Calculated properties

[r2SCAN] Cd3Pd (I4/mmm): formation enthalpy = -0.25 eV atom⁻¹
[PBEsol] Al3Sc3Ge2Si (P-62m): formation enthalpy = -0.61 eV atom⁻¹
[r2SCAN] SrPF7 (P4212): formation enthalpy = -3.30 eV atom⁻¹
[r2SCAN+rVV10] AlNaS2 (I4/mcm): formation enthalpy = -1.38 eV atom⁻¹
[r2SCAN] La5LuGe2 (Amm2): formation enthalpy = -0.53 eV atom⁻¹
[r2SCAN] AuPtAc (P-6m2): formation enthalpy = -1.00 eV atom⁻¹
[r2SCAN] Rh2RuHf3 (P-3m1): formation enthalpy = -0.85 eV atom⁻¹
[r2SCAN+rVV10] Ga2CaTe4 (P-42m): formation enthalpy = -0.67 eV atom⁻¹
[HSE06] Ba2MgTeO6 (Fm-3m): formation enthalpy = -2.33 eV atom⁻¹
[PBE] NaPtIn (P-62m): formation enthalpy = -0.35 eV atom⁻¹
[r2SCAN] CsCl-type CdSc: formation enthalpy = -0.33 eV atom⁻¹
[r2SCAN] Cu2Sr3S2F4 (R-3m): formation enthalpy = -2.79 eV atom⁻¹